DFT results

Ba3AgAuO5 (space group C2/c); r2SCAN meta-GGA; hole effective mass in the heaviest direction 35.54 m_e; vertical energy spacing from the valence band edge to the next band below 0.06 eV; minimum energy separation to the next conduction band for states near the CBM 0.46 eV; smallest energy separation to the next band among states near the valence band maximum 0.00 eV; magnitude of the exchange splitting of the conduction band edge 0.00 eV; energy separation between the VBM and the opposite-spin valence band edge 0.00 eV
BaPd2Ge (space group Pmmn); r2SCAN meta-GGA; formation energy -0.71 eV/atom